DFT results

Q: What does ωB97M-V//ωB97X-D3(BJ) give for gaseous Zr(OMe)2(OSiMe3) (name: dimethoxo(trimethylsiloxo)zirconium) (remark: not checked against measurements)?
A: The EA_adiab is 0.38 eV.

Task: estimate the ωB97M-V//ωB97X-D3(BJ) result for gaseous Si(OMe)2(dmp) (name: (3-dimethylaminopropyl)dimethoxosilicon) (remark: not checked against measurements).
Answer: AEA with rearrangement upon electron attachment 1.17 eV